Calculated properties

Q: What does HSE give for a neutral Ir vacancy (site 1 of 3) in La2Ir4CuGa3 (P-4m2) (30-atom cell)?
A: The DOS near E_F (about ±0.4 eV) is 0.368 states/eV per atom.

Task: estimate the r2SCAN+SOC result for Ge substituting for Ta in alpha-Ta2C (P-3m1) (1 in 18).
Answer: DOS near E_F (about ±0.4 eV) 0.234 states/eV per atom

Task: estimate the HSE result for the Ni2Si(111) surface (No. 225) (6.1 Å film).
Answer: WF 4.51 eV
As measured, Ni2Si (Pnma) has a work function of 4.94 eV.

Q: What does HSE give for YLa2Sb2 (No. 127)?
A: The DOS near E_F (about ±0.4 eV) is 0.694 states/eV per atom.

Task: estimate the PET-MAD-S 1.6 (machine-learned potential) result for HfScN (No. 156).
Answer: heat of formation -1.39 eV per atom

Q: What does GGA-PBEsol give for neutral V(Zr) (13-fold site) in CoZr6As2 (No. 157) (27-atom cell)?
A: The DOS near E_F (about ±0.4 eV) is 0.898 states/eV per atom.

Task: estimate the r2SCAN+SOC result for neutral H(i) in HfGe5N8 (No. 166) (28-atom cell, from the pure elements).
Answer: formation enthalpy 1.51 eV

Q: What does r2SCAN+D3(BJ)-ATM give for the Nb2CaO6(010) surface (No. 12) (7.6 Å film)?
A: The ionization potential (IP) is 6.87 eV.

Q: What does r²SCAN give for the GaTi2N(11-20) surface (No. 160) (5.9 Å film)?
A: The E_surf is 2.18 J/m^2.

Q: What does r²SCAN give for Ti(Hf) in In2Pt4HfSc (No. 187) (1 in 4)?
A: The DOS near E_F (about ±0.4 eV) is 0.509 states/eV per atom.

Q: What does HISS give for Al3Cu2NiZr3 (No. 157)?
A: The DOS near E_F (about ±0.4 eV) is 0.372 states/eV per atom.

Q: What does HSE give for neutral V(Nb) in Nb2TiGe6 (No. 21) (36-atom cell)?
A: The DOS near E_F (about ±0.4 eV) is 0.283 states/eV per atom.